Simulation summary

Within r2SCAN, ZnNi3O4 [Pm-3m] (remark: not the ground state; doubtful) is found to have a mixing energy relative to NiO and ZnO in the Fm-3m structure of 5.750 meV atom⁻¹.